DFT results

At the r2SCAN+rVV10 level, an O dangling bond (backed by one Si) near the interface of amorphous SiO2 on monolayer MoS2 (1.1 Å into the amorphous SiO2 from interface 1) (remark: one site in one model; shallow levels aren't counted; a charge that is stable in HSE06 wasn't tried in r2SCAN) shows a thermodynamically stable charge state over the entire 1L-MoS2 band gap of -1 e.